DFT results

* Si, C_Si–N_Si pair, charge 0, C3v symmetry, local vibrational mode: the 2nd highest of 2, 2-fold degenerate: HSE06 at r²SCAN's lattice harmonic vibrational frequency (64-site supercell, single k-point) 684 cm⁻¹
* a-SiO₂ (4.1 OH/nm²), band of the Si-O stretch of OH bonded to Si (mixed with the motion of the slab's own bonds; the lower in wavenumber of 2 such; 2 modes per cell) at the reacting site after the step O-H* + O-HfCl3* → (O)2HfCl2* + HCl (earlier: HfCl4 binds at O-H and loses Cl as HCl), in-plane cell area of 1.5 nm²: rev-vdW-DF2 (remark: such values missed their lab check in r2SCAN+rVV10; one small patch, and a learned potential made the glass; the product may have lower forms) harmonic band position averaged over modes with intensities as weights 931 cm⁻¹